Calculated properties

TlSrI3 in Cmcm by HSEsol -> theoretical Eg 4.04 eV
Co3CrI8 in Cc, element: Cr by PBEsol+U+V (U and V by linear response) -> highest PBEsol+U+V on-site magnetic moment 3.77 μ_B